First-principles data

crystal  space group  system  functional  remark  result
Ta₂LiRbO₆  R32, No. 155  -  PBE  doubtful  harmonic mean of the directional hole effective masses 1.847 mₑ
Y4Sc2InGaN8  Cm  -1.2% biaxial strain in the (001) plane  PBEsol  -  harmonic mean of the directional hole effective masses 0.599 mₑ; E_strain 4.689 meV per atom; mean in-plane stress (negative in compression) -4.808 GPa
CaSnPbCl6  P312  -1.2% biaxial strain in the (0001) plane  PBEsol  -  harmonic mean of the directional hole effective masses 0.865 mₑ; E_strain 0.889 meV per atom; mean in-plane stress (negative in compression) -0.348 GPa
SnCdSiGeO₇  P1, No. 1  +2.4% uniaxial strain along [010]  r²SCAN  doubtful  harmonic mean of the directional hole effective masses 2.575 mₑ
CdHfSi2O7  C2  -  PBE  -  harmonic mean of the directional hole effective masses 2.622 mₑ
CdPbO2  -  sheet, -2% biaxial strain in its plane  rev-vdW-DF2  -  harmonic mean of the directional hole effective masses 0.669 mₑ; E_strain 7.435 meV per atom; mean in-plane stress (σ_xx + σ_yy)/2 (negative in compression) -1.202 N/m
HgCd₃S₂Se₂  Pmm2, No. 25  +1.5% biaxial strain in the (100) plane  PBE+D3(BJ)  doubtful: the gap is so narrow that the bands may be inverted  harmonic mean of the directional hole effective masses 0.110 mₑ
W₄S₅Se₃  Pm, No. 6  +3% biaxial strain in the (001) plane, other dimensions held  PBE+D3(BJ)  -  harmonic mean of the directional hole effective masses 0.641 mₑ; E_strain 26.09 meV per atom; mean in-plane stress (negative in compression) 7.359 GPa
WSe₃  P4/ncc, No. 130  -  r²SCAN  -  harmonic mean of the directional hole effective masses 0.916 mₑ
AlGaIn₂O₆  P6̄m2, No. 187  -  PBE  doubtful  harmonic mean of the directional hole effective masses 1.944 mₑ
β-K₂CO₃  -  -  r2SCAN+D3(BJ)  doubtful  harmonic mean of the directional hole effective masses 4.546 mₑ
LaTiNO2  Pmma  on the lattice of LaZrNO2  r²SCAN  doubtful  harmonic mean of the directional hole effective masses 0.472 mₑ
Mo₃WS₃Te₅  Pm, No. 6  +1.6% biaxial strain in the (001) plane, other dimensions held  r²SCAN  -  harmonic mean of the directional hole effective masses 1.373 mₑ
LiAsBr₄  C2/m, No. 12  -  PBE+D3  -  harmonic mean of the directional hole effective masses 0.947 mₑ
AlLiSe₂  R3̄m, No. 166  -  optB88-vdW  -  harmonic mean of the directional hole effective masses 0.525 mₑ; Voigt–Reuss–Hill shear modulus 37.56 GPa; isotropic Young's modulus in the Voigt–Reuss–Hill (VRH) scheme 90.51 GPa; C11 129.1 GPa; C12 31.77 GPa
SnMg₄SiO₈  P3m1, No. 156  -  LDA  -  harmonic mean of the directional hole effective masses 3.274 mₑ
Sc3Al5N8  Cm  on the lattice of Ga3Al5N8  PBEsol  -  harmonic mean of the directional hole effective masses 3.323 mₑ
GaIn₄P₄As  Cm, No. 8  +2% biaxial strain in the (001) plane  PBE  -  harmonic mean of the directional hole effective masses 0.090 mₑ
gamma-Si₃N₄  -  +1.6% biaxial strain in the (110) plane, other dimensions held  BLYP  doubtful  harmonic mean of the directional hole effective masses 0.753 mₑ
Cs₄HFCl₂  Cmmm, No. 65  -  WC  doubtful  harmonic mean of the directional hole effective masses 7.569 mₑ
Hf₃S₄Se₂  -  2D sheet, +0.75% biaxial strain in its plane  WC  -  harmonic mean of the directional hole effective masses 0.213 mₑ
GaScO₃  R32, No. 155  on the lattice of InGaO3  revPBE  doubtful  harmonic mean of the directional hole effective masses 1.192 mₑ
AlKF₄  Cmmm, No. 65  -  MS2  doubtful  harmonic mean of the directional hole effective masses 2.707 mₑ
MoWO₆  Amm2, No. 38  at 1.5 GPa  vdW-DF2  doubtful  harmonic mean of the directional hole effective masses 1.742 mₑ